First-principles data

Compound & Space group & Case & Theory & Remark & Result \\
\hline
Si(100) (2×1) reconstructed surface with every dimer atom capped by one H & - & SiHCl3 adsorbed, 1.18 nm² cell & ωB97M-V//r²SCAN+rVV10 & not checked against measurements & molecular E$_{ads}$, negative for exothermic adsorption -0.38 eV \\
TS1 for Ti–O cleavage by HCl in the TiO$_{2}$ cluster model Ti(OH)$_{3}$-OTi(OH)$_{3}$ in aqueous solution & - & 3 further explicit waters, etchant at 1 mol/L, its parts already together, a path on which the metal first binds the new group; at this point: Ti-Cl forms & ωB97M-V/SMD//B3LYP-D4 & - & Ti-O WBO (bond to leaving group) 0.90; IAO charge on the central Ti atom 1.47 e; intrinsic atomic orbital (IAO) charge of the departing oxygen -0.72 e; Wiberg bond index of the forming Ti–Cl bond 0.18 \\
Pt(111)/w-Al$_{0.67}$Sc$_{0.33}$N(0001)/Pt(111) capacitor in short circuit & - & 8 cation planes thick, ordered alloy with zigzag chains of the rarer cation, fcc Pt strained to fit the film, abrupt single-domain model, with Si in place of all the outermost cations at its top interface, polarized toward the top interface & RPBE on r²SCAN+rVV10 geometries & not checked against measurements; an electrode reconstructed & through-thickness electric field in the film (positive along P, negative against it) 3.9 MV/cm \\
ruthenium (Ru) & P6$_{3}$/mmc, hexagonal & exchange of a solute V atom with a neighboring Ru vacancy, 2.64 Å jump with fractional vector 0.33, 0.67, 0.5 & r²SCAN & not checked against measurements & activation barrier for the jump 1.15 eV \\
stepped 4H-SiC(0001) surface with bilayer steps, H-terminated except at the reaction site & - & reaction B(CH3)3(g) → B(CH3)2* + CH3* (dissociative adsorption) at two neighbouring atoms of a step's edge (bare C and bare C), 2.62 nm² cell & r²SCAN+rVV10 & - & r(B-C), bond formed, in the product geometry 1.62 Å; bond distance of the new C-C bond in the product state 1.56 Å \\
wurtzite AlN containing 8.33 at.% lutetium relative to total cations & - & (0001) film at -3% biaxial strain, one quasi-random Al44Lu4N48 cell & r²SCAN+rVV10 & this method missed its lab check & square of the thickness-mode electromechanical coupling factor k$_{t}$ 3.4 % \\
gaseous MgCp2 & - & name: bis(cyclopentadienyl)magnesium & ωB97M-V//ωB97X-D3(BJ) & - & C 2p contribution to the orbital from which the electron is removed in vertical ionisation 99 %; r.m.s. radius of the orbital that loses an electron on vertical ionisation 2.5 Å \\
the gas-phase dissociative electron attachment e⁻ + Si(NHSiMe3) → Si + NHSiMe3⁻ & - & - & r²SCAN-D4//ωB97X-D3(BJ) & not checked against measurements & reaction threshold energy from thermochemistry at 0 K 2.83 eV \\
a-Si$_{2}$N$_{2}$O with NH$_{2}$, OH and NH surface densities of 1.7, 3.4 and 3.4 nm⁻² & - & PCl3 adsorbed, 1.18 nm² cell, gas at 10 Pa & transition-state theory on r²SCAN+rVV10 & not checked against measurements; one patch of a glass that a learned potential made; the slab has a lower form & log10 of the equilibrium fractional coverage of the molecular (non-dissociated) precursor state at 250 °C, ignoring its reactions -7.7 \\
dried a-SiO$_{2}$ slab with a free OH coverage of 1.4 nm⁻² and strained Si exposed at the surface & - & N atom (bonded to 2 C, and to Si of the surface) of intact adsorbed imidazole, coverage 0.69 per nm² & r²SCAN ΔSCF on r²SCAN+rVV10 geometries & its lab check passed, but had no case like this; one small patch, and a learned potential made the glass; the surface is metastable, as it has a lower form & N 1s binding energy (referenced to the vacuum level of the adsorbate-free surface, calibrated to one measured line) 407.02 eV \\
gas-phase reaction Nb(CH3)3Cl2 → Nb(CH3)3Cl + Cl & - & - & a collision-limit estimate on CCSD(T)//PBE0-D3(BJ) with Lindemann falloff & not checked against measurements & lg(k$_{upper}$ / s⁻¹) at 300 °C, 100 Pa of N$_{2}$ -15.6 \\
amorphous In-Ga-Zn oxide (In:Ga:Zn = 5:1:6) & - & O atom (bonded to 2 In and 2 Zn at 2.01 to 2.22 Å), defect-free, quenched sample 2 & LAK on r²SCAN geometries & such values missed their lab check; a learned potential made the glass & ¹⁷O quadrupole coupling constant (C_Q) -2.21 MHz \\